Computed values

* monoclinic Fe8Al2Ge (space group C2/m), (0 1 0) face: DFT (r2SCAN) work function 4.66 eV
* CaFe2O4-type strontium indate: r2SCAN+rVV10 formation energy -2.31 eV/atom
* monoclinic Sr2GaGeP (space group P2_1/m): r2SCAN+rVV10 bulk modulus 40 GPa
* orthorhombic Sc2TeO6 (scandium tellurate) (space group P2_12_12_1): DD-RSH-CAM with spin-orbit coupling computed excess of the least direct gap over the band gap by DD-RSH-CAM 0.02 eV
* orthorhombic Na3MoO4 (space group Pmn2_1): r2SCAN+U+rVV10 (remark: without scattering by spins) lattice thermal conductivity along a at 300 K by the Boltzmann equation in r2SCAN+U 2.87 W/(m K), lattice thermal conductivity along b at 300 K by the Boltzmann equation in r2SCAN+U 1.90 W/(m K), lattice thermal conductivity along c at 300 K by the Boltzmann equation in r2SCAN+U 4.13 W/(m K), mean lattice thermal conductivity with one isotope of each element at 300 K by the Boltzmann equation in r2SCAN+U 2.98 W/(m K), lattice thermal conductivity in its best direction at 300 K by the Boltzmann equation in r2SCAN+U 4.13 W/(m K)
* Ti2NbGe2 (space group P4/mbm): DFT (r2SCAN) computed band gap 0.00 eV
* chalcopyrite AgAlSe2 (space group I-42d), (110) surface: r2SCAN+rVV10 ionization potential 6.11 eV
* orthorhombic BaW2O6 (space group Cmcm): hybrid DFT (HSE06) magnetic moment 0.11 μB/atom
* ScZrPt6 (space group P4/mmm): G0W0@r2SCAN lifetime of electrons at 2 eV by G0W0 17.1 fs, inelastic mean free path of electrons at 2 eV by G0W0 3.0 nm, inelastic mean free path of electrons at 5 eV by G0W0 1.1 nm, lifetime of holes at 2 eV by G0W0 7.7 fs, inelastic mean free path of holes at 2 eV by G0W0 2.7 nm
* β-GaAlO3: a calculation of effective masses (r2SCAN on HSE06's structure, without spin-orbit coupling) distance from the electrons' edge to the other spin's 0.00 eV, electrons' distance to the next band at their edge 2.32 eV, holes' least distance to the next band, among the states near their edge 0.32 eV, hole mass in the lightest direction 2.20 mₑ, hole mass in the heaviest direction 6.73 mₑ, distance from the holes' edge to the other spin's 0.00 eV
* LuMgCrS4 (space group Imma): DFT (r2SCAN) (remark: without scattering by spins) lattice thermal conductivity along a at 300 K by the Boltzmann equation in r2SCAN 9.44 W/(m K), lattice thermal conductivity along b at 300 K by the Boltzmann equation in r2SCAN 10.59 W/(m K), lattice thermal conductivity along c at 300 K by the Boltzmann equation in r2SCAN 8.08 W/(m K), mean lattice thermal conductivity with one isotope of each element at 300 K by the Boltzmann equation in r2SCAN 9.44 W/(m K), lattice thermal conductivity in its best direction at 300 K by the Boltzmann equation in r2SCAN 10.59 W/(m K)
* tetragonal Y5Cu2Bi (space group I4/mcm): the Boltzmann equation for a metal (r2SCAN, scaled by Ziman's formula, with PBEsol's spin-orbit correction) phonon-limited resistivity at 77 K by Ziman's formula in r2SCAN, with any correction for spin-orbit coupling 32.75 μΩ cm
* YNbSi (space group P4/nmm): DFT (PBEsol) bulk modulus 110 GPa
* trigonal Nb3SBr4Cl3 (space group P3m1), carriers: electrons: PBEsol, with HSE06's band energies acoustic phonons' share of the electrons' resistance, to the nearest 5% 0.00 %, electrons' density-of-states mass on HSE06's bands 5.83 mₑ
* monoclinic EuGd2Te4 (space group P2/m): Boltzmann equation in the hybrid HSE06 (remark: without scattering by spins) ratio of the lattice thermal conductivity in HSE06 at 300 K in the best direction to that in the worst 1.74, lattice thermal conductivity in HSE06 at 300 K in the worst direction 1.72 W/(m K), mean lattice thermal conductivity at 300 K by the Boltzmann equation in HSE06 2.47 W/(m K)
* cubic K4GeSe4 (space group P-43n): r2SCAN+rVV10 volume 31.9 Å³/atom
* orthorhombic SrBiO2Br (space group Cmcm): rev-vdW-DF2 magnetic moment 0.00 μB/atom
* monoclinic La3Cu2 (space group C2/m): DFT (r2SCAN) computed band gap 0.00 eV
* monoclinic Ga7BN8 (space group Cm): DD-r2SCANH with spin-orbit coupling computed band gap 3.87 eV
* triclinic Li4V3OF11 (space group P1): r2SCAN+U shear modulus 37 GPa, Young's modulus 94 GPa
* tetragonal Fe4CoGe (space group P4/mmm): r2SCAN+DMFT at 600 K with a fixed double counting resistivity's change with a tenth of the assumed scattering rate 6 %, paramagnet's power factor at 600 K by DMFT 0.4 μW/(cm K²), paramagnet's electronic thermal conductivity at 600 K by DMFT 12.6 W/(m K)
* lapieite (CuNiSbS3): r2SCAN's bands fitted to HSE06's (with spin-orbit coupling) band gap of the bands used, in HSE06 with spin-orbit coupling 1.31 eV
* cubic Ca3LaTe4 (space group Pm-3m): DFT (r2SCAN) contrast of the reflectance between polarisations at 633 nm 0 points, mean ε2 of the transitions between bands from 800 to 2500 nm 1.4, mean absorption of a small sphere in water from 700 to 1350 nm 13.0 μm² per μm³, mean absorption of a small sphere in water from 400 to 700 nm 1.4 μm² per μm³
* Gd2Mo3O12 (space group C2/c): r2SCAN+U computed Kane energy of the transition across the least direct gap 0.00 eV, computed height of the onset of absorption above the band gap 0.16 eV, birefringence at 589 nm 0.119, refractive index at 589 nm 2.32 [lab value: Gd2Mo3O12 (orthorhombic, Pba2): refractive index 1.9102 (single crystal, at 532.1 nm, greatest principal value)]